DFT results

Formula & Case & Theory & mag. moment on the SiCl (atomic spheres, 125.78 fs) [μ_B] & mag. moment on the SiCl (atomic spheres, 156.07 fs) [μ_B] & mag. moment on the SiCl (atomic spheres, 190.86 fs) [μ_B] \\
\hline
Cl:Si$_{0.5}$Ge$_{0.5}$(100)-2×1 with one terminal Cl on each of the two atoms of every dimer & recoil ejection of SiCl from the surface, kick along the outward normal to the group SiCl as a whole, which has 1 Si-Si and 2 Si-Ge bonds to the surface and whose Si lies 2.05 Å below the highest atom, 1.22 nm² cell at 0 K, one trajectory after a recoil of 7.958 eV & r2SCAN molecular dynamics & 0.19 & 0.18 & 0.25 \\